formula	symmetry	system	method	single-grain lattice thermal conductivity κl (a axis, 100 nm grain) [W/(m·K)]	lattice thermal conductivity κL of an individual 100 nm crystallite along the b axis [W/(m·K)]	lattice thermal conductivity along the c axis within a single 100 nm grain [W/(m·K)]
Ga5As3Se3	No. 25	at 300 K	r²SCAN+rVV10	8.6	3.1	4.3